Calculations on NW (space group P6_3mc, No. 186) (under biaxial strain of +1.5% in the (0001) plane) with optB88-vdW yield a mean density of states in a window of roughly ±0.2 eV centred on EF of 0.687 states/eV per atom and an average vF of 3.833 10⁵ m/s.
Calculations on Al5CuNiPt2 (space group P3m1, No. 156) with PBEsol yield a mean atomic volume of 16 Å³/atom.